First-principles data

crystal, space group, functional, volume [Å³/atom]
NaTaOCl4, C2, HSE06+D3(BJ), 21.9